vdW-DF3-opt1 gives tetragonal Hg₃La₂Sr in P4/mmm (+3% shear strain between [100] and [001]) a calculated VBM–CBM gap of 0.00 eV.
r²SCAN+rVV10 gives trigonal Se₄Te₂Zr₃ in P3̄m1 a volume of 27.4 A^3/atom.
HSE06 hybrid DFT predicts that Mg3HgO4 in C2/m has a calculated VBM–CBM gap of 2.34 eV.
rVV10 gives trigonal HfSe₁₀Zr₄ in P3̄m1 (+1% uniaxial strain along [11-20]) a strain-induced change in total energy of 0.793 meV per atom and a uniaxial tensile stress (negative in compression) of 0.971 GPa.
HSE06 hybrid DFT predicts that rhombohedral GePb₃Si₆ in R3m has an E_form of 0.35 eV per atom.
r²SCANh predicts that cubic Ba₄O₁₂PbZr₃ in Im3̄m has a calculated VBM–CBM gap of 3.77 eV.
PBEsol+SOC predicts that tetragonal AlTiZr₂ in P4/mmm (on the lattice of MgZr2Ti) has a calculated VBM–CBM gap of 0.00 eV.
DFT (PBEsol) gives orthorhombic SrZn₂ in Cmmm (remark: doubtful: the cell's symmetry or starting geometry may have kept it from a lower structure) an electron-phonon coupling constant λ of 0.520 and an electron mean free path at 300 K of 6.218 nm.